Within r2SCAN, a neutral O vacancy in Ti2SnO6 (P42/mnm) is found to have a change of the net moment by a vacancy of 0.00 μB.
Within r2SCAN, TaGe2 (Pnma) is found to have a density of 10.72 g/cm³, an energy above competing phases of 74 meV/atom, a cohesive energy of 5.39 eV/atom and a states at Fermi level of 0.40 per eV per atom. In experiments on TaGe2 (CrSi2 type, P6222), the density is 11.392 g/cm³ (X-ray density).
TaVO5 (P21/c) was studied in r2SCANh, where its net moment equals 0.00 μB/atom.
Within r2SCAN, C₂ScZr₃ (R-3m) is found to have a density of 5.44 g/cm³, an energy above competing phases of 53 meV/atom, a cohesive energy of 6.74 eV/atom and a states at Fermi level of 0.43 per eV per atom.
Within HSE06, F₃O₆SbTa₂ (C2) is found to have a calculated band gap of 5.38 eV.
Ag₂AlZr₂ (P-3m1) was studied in r2SCAN, where its energy of formation equals -0.01 eV/atom.
Ni₃Sb₃Sc₂Zn (Imm2) was studied in r2SCAN+rVV10, where its shear modulus equals 60 GPa and its Young's modulus equals 154 GPa.
Within RPA, on RPBE's structures, the (10-11) surface plane of Mo₃Te₈W₃ (R3) (sites: 2) (remark: relaxed again to a volume 8% larger than its try's) is found to have an adsorption energy of CO in the RPA of -1.45 eV.
The (0001) surface of KNbO2 (P63/mmc) was studied in r2SCAN (remark: may be polar), where its surface energy equals 1.98 J/m2.
Within r2SCAN+rVV10, NaSbO₃·H₂O (C2/m) is found to have a density of 4.01 g/cm³, an energy above competing phases of 5 meV/atom and a cohesive energy of 4.04 eV/atom.
Within r2SCAN+rVV10, AlGe₂O₈V (Cmmm) is found to have a volume of 9.2 Å³/atom.
Within r2SCAN, BeCa₅Mn₁₁P₁₂Zn (P1) is found to have an energy of formation of -0.85 eV/atom.